Simulation summary

We ran r²SCAN+rVV10 on the reaction [C2H3O2]* + HfCpCl3 → Cl* + [C2H3O2]Hf(C5H5)Cl2* (HfCpCl3 = trichloro(cyclopentadienyl)hafnium) at a full inhibitor layer of acetic acid (bound by AcOH + OH* → C2H3O2* + H2O; 6.7 per nm²), less one molecule per cell, on amorphous HfO2 with 6.7 OH/nm² (1.19 nm² cell) (remark: an unconfirmed saddle; one patch of a glass that a learned potential made; other bonds change too) and found that its Bader charge of the reacting O atom at the transition state is -1.32 e and its Bader charge of the reacting Cl atom at the transition state is -0.71 e.

We ran r²SCAN+rVV10 on the reaction O-[C3H9Si]* + HfCl4 → O-HfCl3* + [C3H9Si]Cl at a full inhibitor layer of (dimethylamino)trimethylsilane (bound by SiMe3(NMe2) + H* → SiC3H9* + C2H7N; 2.5 per nm²), less one molecule per cell, on (101) face of α-cristobalite (SiO2) bearing 4.9 single silanol groups per square nanometer (1.63 nm² cell) and found that its Bader charge of the reacting O atom at the transition state is -1.56 e, its Bader charge of the reacting Si atom at the transition state is 2.82 e, its Bader charge of the reacting Hf atom at the transition state is 2.56 e and its Bader charge of the reacting Cl atom at the transition state is -0.64 e.

We ran r²SCAN+rVV10 on the reaction Mo(cht)(CO)3 → C10H7MoO3* + H* (by C-H scission; Mo(cht)(CO)3 = tricarbonyl(cycloheptatriene)molybdenum) on a-WO3 surface (4.1 OH nm⁻²) representing the native oxide of tungsten (1.46 nm² cell) (remark: an unconfirmed saddle; one patch of a glass that a learned potential made) and found that its Bader charge of the reacting O atom at the transition state is -1.17 e, its Bader charge of the reacting W atom at the transition state is 2.84 e, its Bader charge of the reacting C atom at the transition state is -0.55 e and its Bader charge of the reacting H atom at the transition state is 0.42 e.

When the reaction Ru(chd)(CO)2* + H2 → Ru(chd)(CO)2(H2) (which leaves the surface) on amorphous Ta2O5 with 4.7 OH per nm² on which Ru(chd)(CO)3 has adsorbed as Ru(chd)(CO)2* with release of CO (1.27 nm² cell) is calculated with r²SCAN+rVV10 (remark: one patch of a glass that a learned potential made; the precursor's own reaction is doubtful; the saddle may be that of another motion; the slab has a lower form), the Bader charge of the reacting O atom at the transition state is -1.22 e and the Bader charge of the reacting Ru atom at the transition state is 0.79 e.

We ran r²SCAN+rVV10 on the reaction Ru(tmm)(CO)3 → Ru(tmm)(CO)2* + CO (Ru(tmm)(CO)3 = tricarbonyl(trimethylenemethane)ruthenium) at a full inhibitor layer of aniline (bound by aniline → C6H6N* + H*; 2.7 per nm²) on Al2O3 (amorphous, bare surface) (1.11 nm² cell) (remark: an unconfirmed saddle; one patch of a glass that a learned potential made) and found that its Bader charge of the reacting O atom at the transition state is -1.67 e, its Bader charge of the reacting Ru atom at the transition state is 0.81 e and its Bader charge of the reacting C atom at the transition state is 1.19 e.

We ran r²SCAN+rVV10 on the reaction O-H* + HfCp(NMe2)3 → O-Hf(C5H5)(NMe2)2* + HNMe2 (HfCp(NMe2)3 = (cyclopentadienyl)tris(dimethylamido)hafnium) on amorphous InGaZnO4 with 6.9 OH/nm² (1.16 nm² cell) (remark: one patch of a glass that a learned potential made; the slab has a lower form) and found that its Bader charge of the reacting O atom at the transition state is -1.31 e, its Bader charge of the reacting H atom at the transition state is 0.60 e, its Bader charge of the reacting Hf atom at the transition state is 2.42 e and its Bader charge of the reacting N atom at the transition state is -1.23 e.

We ran r²SCAN+rVV10 on the reaction [C4H7O2]* + Ru(tmm)(CO)3 → [C4H7O2]Ru(tmm)(CO)2* + CO (Ru(tmm)(CO)3 = tricarbonyl(trimethylenemethane)ruthenium) at a full inhibitor layer of butanoic acid (bound by nPrCOOH → C4H7O2* + ½ H2; 6.1 per nm²), less one molecule per cell, on Cu (111), bare (1.48 nm² cell) (remark: an unconfirmed saddle) and found that its Bader charge of the reacting O atom at the transition state is -1.23 e, its Bader charge of the reacting Ru atom at the transition state is 0.90 e and its Bader charge of the reacting C atom at the transition state is 1.15 e.

We ran r²SCAN+rVV10 on the reaction [C4H7O]* + Mo(cht)(CO)3 → [C4H7O]Mo(cht)(CO)2* + CO (Mo(cht)(CO)3 = tricarbonyl(cycloheptatriene)molybdenum) at a full inhibitor layer of butanal (bound by butanal → C4H7O* + ½ H2; 4.0 per nm²), less one molecule per cell, on bare W(110) (1.48 nm² cell) (remark: a spectator ligand has slipped on or left its metal; an unconfirmed saddle) and found that its Bader charge of the reacting O atom at the transition state is -1.16 e, its Bader charge of the reacting Mo atom at the transition state is 1.38 e and its Bader charge of the reacting C atom at the transition state is 1.13 e.

We ran r²SCAN+rVV10 on the reaction Ru(tmm)(CO)3 → RuC7H6O3* (in which the surface's O-H bond parts; Ru(tmm)(CO)3 = tricarbonyl(trimethylenemethane)ruthenium) at a full inhibitor layer of aniline (bound by aniline + OH* → C6H6N* + H2O; 3.3 per nm²) on (0001)-oriented hexagonal La2O3 with a hydroxyl-terminated surface carrying 10.0 OH sites per nm² (1.20 nm² cell) (remark: the inhibitors move aside, over an unknown barrier; the slab has a lower form; the surface has many forms, and lower ones may exist) and found that its Bader charge of the reacting O atom at the transition state is -1.17 e, its Bader charge of the reacting H atom at the transition state is 0.58 e and its Bader charge of the reacting C atom at the transition state is 1.05 e.

We ran r²SCAN+rVV10 on the reaction [C8H18O3P]* + Mo(CO)6 → [C8H18O3P]Mo(CO)5* + CO at a full inhibitor layer of octylphosphonic acid (bound by OctPO3H2 + NH2* → PC8H18O3* + NH3; 4.3 per nm²), less one molecule per cell, on amorphous Si3N4 with 4.3 NH2 and 4.3 NH per nm² (1.16 nm² cell) (remark: one patch of a glass that a learned potential made; the reference layer relaxed to a lower form; the slab has a lower form) and found that its Bader charge of the reacting O atom at the transition state is -1.49 e, its Bader charge of the reacting Mo atom at the transition state is 1.43 e and its Bader charge of the reacting C atom at the transition state is 1.12 e.